Calculated properties

- trigonal Pd-Al compound Pd2Al3 [P-3m1, trigonal], D513, tensile strain along [2-1-10], remaining stresses relaxed: r2SCAN E (small strain) 190 GPa
- gas-phase reaction TaH3F2 + H2 → TaH4F + HF: ωB97X-D3(BJ) change in entropy from reactants to products at 298 K and 1 bar 37.2 J/(mol K), zero-point energy correction to the reaction enthalpy 4.3 kJ/mol
- Si0.5Ge0.5(100)-(2×1), with one H on each dimer atom, etch step (*Ge)(*Si)(*SiH)GeH + H2O2(g) → (*Ge)(*SiH)GeH(OH) + *Si(OH) (H2O2 breaking the Ge-Si back bond), at the Ge that starts bonded to H at 1.54, Si at 2.40, Si at 2.46 and Ge at 2.44 Å, whose 2.40 Å bond breaks, 1.22 nm² cell: RPBE//r2SCAN+rVV10 (remark: not checked against measurements; one random arrangement of the alloy) reaction energy ΔE_r (product relative to isolated reactants) -2.75 eV
- reaction Al(CH3CH(CH2)CH3)3Cl* → Al(CH3CH(CH2)CH3)3* + Cl* on Al/Cu-terminated θ-CuAl2(101): RPBE//rev-vdW-DF2 forward activation barrier from the adsorbed reactant 0.53 eV
- monoclinic indium gallium zinc oxide InGaZnO4 [P2/m, monoclinic], Si_Ga-V_In associate, ordered-cation cell, In site, coordination number 6 (O), d_avg = 2.19 Å, M = 2 μB (q = 0), M = 1 μB (q = -1): DD-r2SCAN (remark: one charge is never the lowest (negative U); the same atoms are lower as another defect; such values missed their lab check) reorganization energy in charge state 0, from the optimized geometry of charge state -1 1.17 eV, HR factor, q = 0, starting at the q = -1 geometry 36, effective phonon energy at charge 0, 0/-1 configuration coordinate 28 meV, reorganization energy in charge state -1, from the optimized geometry of charge state 0 1.29 eV, HR factor, q = -1, starting at the q = 0 geometry 35, effective phonon energy at charge -1, 0/-1 configuration coordinate 33 meV
- gaseous ZnEt(NiPr2), name: (diisopropylamido)(ethyl)zinc: G0W0@ωB97X-D3(BJ)//ωB97X-D3(BJ) (remark: not checked against measurements) negative of the energy of occupied level 20 relative to vacuum, counted from the highest, degenerate levels grouped 18.3 eV, negative of the energy of occupied level 21 relative to vacuum, counted from the highest, degenerate levels grouped 19.3 eV, negative of the energy of occupied level 22 relative to vacuum, counted from the highest, degenerate levels grouped 19.8 eV, negative of the energy of occupied level 23 relative to vacuum, counted from the highest, degenerate levels grouped 22.2 eV, negative of the energy of occupied level 24 relative to vacuum, counted from the highest, degenerate levels grouped 22.8 eV, negative of the energy of occupied level 25 relative to vacuum, counted from the highest, degenerate levels grouped 23.6 eV
- AlSb (F-43m) with Be on 6.25% of the Al sites (1.1×10²¹ cm⁻³), periodic array of neutral dopants, at the undoped r2SCAN+rVV10 lattice, no spin-orbit coupling: LAK on r2SCAN geometries (remark: not checked against measurements) hole Fermi energy measured down from the top of the valence band 0.280 eV, CBM position above E_F 1.891 eV
- 4H-SiC [P63mc, hexagonal], B_C-O_C associate, 4H polytype, charge 0, Cs symmetry, atom: the defect's B, with 4 Si as neighbours: r2SCAN highest single-atom vibrational wavenumber with all other atoms frozen 843 cm^-1, middle principal Einstein frequency of the atom with the rest of the lattice held fixed 817 cm^-1, Einstein-oscillator wavenumber ν̃_E for one atom vibrating along its axis of smallest force constant in an otherwise rigid lattice 734 cm^-1